DFT results

At the r2SCAN level, Hg3Nb13N12 in P-6m2 shows a formation energy of -1.10 eV per atom.
At the r2SCAN level, alpha-silver metavanadate in C2/c shows a formation energy of -1.85 eV per atom.
At the r2SCAN level, Ba7InV16O40(SeO3)8 in Pmn2_1 shows a formation energy of -2.27 eV per atom.
According to r2SCAN, a neutral N vacancy in RbB4CN3 in Cmcm (under nitrogen-rich conditions) has a formation energy E_f of 7.19 eV.
According to r2SCAN, Gd4TiO4Se4 in C2/m has a formation energy of -2.89 eV per atom.
At the r2SCAN level, KPt5 in P6/mmm (remark: with spin-orbit coupling) shows a decomposition energy (negative if stable) of 41 meV per atom.
According to r2SCAN, Cu2ZnSiSe4 (copper zinc silicon selenide) in Pc has a modulus of rigidity of 32 GPa and an elastic modulus (E) of 82 GPa.
According to RPBE, the (101) face of La5Tl3 in I4/mcm (remark: on (101), next to La) has an activation barrier Ea for dissociating gaseous CH4 on the surface, calculated with the RPBE functional of 0.93 eV, a RPBE transition-state energy for CH4 dissociation of 0.93 eV and a RPBE energy of CH4 fragments coadsorbed on neighboring sites of -0.28 eV.
According to r2SCAN+rVV10, Li3ThSnAs3 in R-3m has a formation energy of -0.91 eV per atom.
According to r2SCAN, Mg8NiRh12CuAs12 in Pm-3m has a ρ of 7.64 g/cm³, a decomposition energy (negative if stable) of 37 meV per atom, a cohesive energy per atom of 4.21 eV per atom and an electronic DOS g(EF) of 0.29 per eV per atom.
According to r2SCAN, the (10-11) face of LiGdSn in P6_3mc has a specific surface energy of 1.05 J/m2.
At the r2SCANh level, Ag47S24I in P2/m shows a formation energy of -0.14 eV per atom.
According to r2SCAN, KPd8Se4Br8 in P-4m2 has a ρ of 5.31 g/cm³, a decomposition energy (negative if stable) of 17 meV per atom, a cohesive energy per atom of 3.13 eV per atom and an electronic DOS g(EF) of 0.31 per eV per atom.
According to PBEsol, the (0001) face of Zr3Pd2N2 in R-3m has a WF of 4.19 eV.
According to r2SCAN, the (100) face of Mg2SnIrSbO8 in C2 has a specific surface energy of 0.76 J/m2.
According to r2SCAN, Hf2ZrOs4Ir2Al2Si in P-3m1 has a cell volume per atom of 15.3 Å^3/atom.
At the r2SCAN level, MgAl2O4 in R-3m shows an incompressibility of 94 GPa. In experiments on MgAl2O4 (spinel, Fd-3m), the bulk modulus is 202 GPa (adiabatic).
According to r2SCAN+rVV10, CsCuHfSe3 in Pnma has a magnetic moment per atom of 0.00 μB per atom.
According to r2SCAN+U, Ni10Co5O16 in R-3m has a ρ of 6.50 g/cm³ and a decomposition energy (negative if stable) of 44 meV per atom.
According to r2SCAN, Nb5NiGe3 in P6_3/mcm (remark: the magnetic order is undecided) has a maximum on-site magnetic moment of 0.41 Bohr magnetons, a magnetisation μ0M of 0.05 T, an abs((N_↑ − N_↓)/(N_↑ + N_↓)) at EF of 10 % and a FM stabilisation energy against the most favourable competing order of 1 meV per magnetic atom.
According to DD-RSH-CAM with spin-orbit coupling, LiSrGaN2 in P2_1/c has a calculated bandgap energy of 3.47 eV.
At the r2SCAN level, Zr2Au2N in R-3m shows a cell volume per atom of 16.9 Å^3/atom.
According to r2SCAN, NiInRh2O6 in R3 has a cell volume per atom of 10.8 Å^3/atom.
According to r2SCAN, KCuGe in P213 has a ρ of 4.00 g/cm³, a cohesive energy per atom of 2.88 eV per atom and an electronic DOS g(EF) of 0.163 per eV per atom.